Calculated properties

Compound, Case, Functional, Remark, "Orientationally averaged static dielectric constant, clamped cell", "ε_min^S (static, smallest principal value)", Middle principal static relative permittivity at fixed strain, Largest eigenvalue of the static dielectric tensor at fixed strain
tetragonal polymorph of Hf0.5Zr0.5O2 (P42/nmc) with germanium replacing 6.25% of the host cations, "stress-free, one quasi-random Hf15Zr15Ge2O64 cell", DFT-LDA, "the same calculation in r2SCAN+rVV10 missed its lab check; the cell is held, and may deform if free; functionals disagree widely", 37.7, 21.0, 44.1, 47.9